Calculated properties

* SnGeSi8 in R3m, Al substituting for Sn, 1 in 4: PBE (remark: doubtful: the moment doesn't fit the electron count, so bands are partly filled on this k-mesh) total spin magnetic moment of the cell 0.555 Bohr magnetons, largest single-site spin moment (m_max) 0.037 Bohr magnetons
* WMoS4 in P-6m2, No. 187, Fe substitutional on Mo, +2% biaxial strain in the (0001) plane, 1/4 doping: PBE+D3(BJ) (remark: doubtful) total spin magnetic moment of the cell 2.017 Bohr magnetons, largest single-site spin moment (m_max) 1.834 Bohr magnetons